First-principles data

r2SCAN meta-GGA run on LaPd5Si2 [Immm] finished: average Bader charge of La = 1.63 e, average Bader charge of Pd = -0.56 e, average Bader charge of Si = 0.59 e
r2SCAN meta-GGA run on LaAg3In2 [C2/m] finished: average Bader charge of La = 1.48 e, average Bader charge of Ag = -0.47 e, average Bader charge of In = -0.04 e